Simulation summary

Within MACE-MPA-0 (machine-learned potential), CsTmO₂ (R3̄m) is found to have a shear modulus (VRH average) of 46.30 GPa, a polycrystalline Young's modulus (Hill) of 116.7 GPa, a single-crystal elastic constant C11 of 178.4 GPa, a single-crystal elastic constant C12 of 51.99 GPa, a single-crystal elastic constant C13 of 31.60 GPa and a single-crystal elastic constant C33 of 150.0 GPa.